| Formula | Space group | experiment | Theory | Result |
|---|---|---|---|---|
| Zn₄Pt₃PdBa₂ | P-4m2 | - | r2SCAN | interband ε2 (0.5 eV) 52; interband ε2 (0.75 eV) 40; interband ε2 (1 eV) 27; interband ε2 (1.25 eV) 31; interband ε2 (1.5 eV) 29; interband ε2 (2 eV) 14 |
| Sn₃AgCa | Cmmm | - | r2SCAN | field gradient Vzz (Ca) -0.63 ×10²¹ V/m²; field gradient's asymmetry (Ca) 0.33; quadrupole coupling size (Ca) 0.622 MHz; highest NQR line (Ca) 0.132 MHz; field gradient Vzz (Ag) -3.68 ×10²¹ V/m²; field gradient's asymmetry (Ag) 0.44 |
| Np₂Cs₃Cl₉ | R-3c | - | r2SCAN+U | mean Bader charge (Cs) 0.90 e; mean Bader charge (Np) 2.07 e; mean Bader charge (Cl) -0.76 e |
| AgBi2InS5 | Cmc21 | - | r2SCAN | nearest neighbours (Ag–S) 2.52 Å; nearest neighbours (Bi–S) 2.57 Å; nearest neighbours (In–S) 2.57 Å |
| Al₅Mg₂Y | I4/mmm | - | r2SCAN | reflectance (450 nm) 70 %; reflectance (550 nm) 70 %; reflectance (633 nm) 68 %; reflectance (650 nm) 68 % |
| Zn₄Ca₂GeSi₃ | P-4m2 | - | r2SCAN | interband ε2 (0.5 eV) 36; interband ε2 (0.75 eV) 27; interband ε2 (1 eV) 13; interband ε2 (1.25 eV) 8.7; interband ε2 (1.5 eV) 7.4; interband ε2 (2 eV) 18 |
| Ti7Co3 | P63mc | - | r2SCAN | interband ε2 (0.5 eV) 101; interband ε2 (0.75 eV) 74; interband ε2 (1 eV) 43; interband ε2 (1.25 eV) 40; interband ε2 (1.5 eV) 36; interband ε2 (2 eV) 28 |
| Sr2Mn3O8 | C2/m | - | r2SCAN+U | largest spin moment within a sphere 2.63 μB |
| C₆H₈N₂O₂S | P-1 | - | HSE06 | calculated band gap 3.7 eV |
| Ba2SnVO6 | I4/mmm | - | r2SCAN+U | electron mass (in the ab plane) 4.8 m_e; electron mass (along c) 3.1 m_e |
| Cu2GaAlSe4 | I-42m | CuAl0.5Ga0.5Se2 (alloy): band gap 2.21 eV (single crystal, 10 K, from A exciton series, wavelength-modulated reflectivity) | HSE06 | calculated band gap 1.4 eV |
| Rh₃Zr₂Hf₃ | Immm | - | r2SCAN | volume 18 Å³ per atom |
| PuNpNa₂Cl₈ | P2/m | - | r2SCAN+U | magnetic moment 0.1 μB per atom |
| Au₂RbSbSe₄ | I222 | - | r2SCAN+rVV10 | formation energy -0.4 eV per atom |
| MgAl(HPO₄)(PO₄)·2H₂O | P2₁ | - | r2SCAN | electron effective mass 0.52 electron masses |
| CuZrHfMg | P4mm | - | r2SCAN | quadrupole coupling size (Hf) 110 MHz; highest NQR line (Hf) 23.6 MHz; field gradient Vzz (Zr) -0.06 ×10²¹ V/m²; field gradient's asymmetry (Zr) 0.00; quadrupole coupling size (Zr) 0.242 MHz; highest NQR line (Zr) 0.073 MHz |
| CoNbTi₄ | C2/m | - | r2SCAN | volume 16 Å³ per atom |
| yttrium oxysulphate | C2/c | - | r2SCAN | shear modulus 52.4 GPa; Young's modulus 139 GPa; Poisson ratio 0.32; density 4.79 g/cm³; hydrostatic bulk modulus 131 GPa; universal anisotropy index 0.61 |
| SnCrNaS₄ | Pm | - | HSE06 | calculated band gap 1.9 eV |
| BiInPd₅ | P4/mmm | - | r2SCAN | electrons per atom (filled shells, Pd 4d) 9.4; band centre from the Fermi level (filled shells, Pd 4d) -2.84 eV; electrons per atom (filled shells, In 5s) 1.2; band centre from the Fermi level (filled shells, In 5s) -6.15 eV; electrons per atom (filled shells, In 5p) 1.9; band centre from the Fermi level (filled shells, In 5p) -3.86 eV |
| Ga₂AgPdSr | P4/nmm | - | r2SCAN | elastic constant (C11) 92.2 GPa; elastic constant (C12) 40.3 GPa; elastic constant (C13) 65.9 GPa; elastic constant (C33) 90.1 GPa; elastic constant (C44) 27.1 GPa; elastic constant (C66) 15.4 GPa |
| NiMoAs₂ | P6₃/mmc | - | r2SCAN | electrons per atom (filled shells, Mo 4d) 5.4; band centre from the Fermi level (filled shells, Mo 4d) -3.08 eV; electrons per atom (filled shells, Ni 3d) 8.8; band centre from the Fermi level (filled shells, Ni 3d) -2.69 eV; electrons per atom (filled shells, As 4s) 1.6; band centre from the Fermi level (filled shells, As 4s) -12.24 eV |
| Pa₂BaCs₂O₇ | I4/mmm | - | r2SCAN | field gradient Vzz (Cs) 1.70 ×10²¹ V/m²; field gradient's asymmetry (Cs) 0.00; quadrupole coupling size (Cs) 0.141 MHz; highest NQR line (Cs) 0.030 MHz; field gradient Vzz (Ba) -1.28 ×10²¹ V/m²; field gradient's asymmetry (Ba) 0.00 |
| RhGa5 | Cmcm | - | r2SCAN | unscreened plasma energy of free electrons 5.09 eV; least unscreened plasma energy over polarisations 3.66 eV; lowest plasmon 14.66 eV; plasmonic quality −ε1/ε2 at 633 nm 0.05; sunlight absorbed by an opaque piece 37 %; daylight through a 10 nm film 16 % |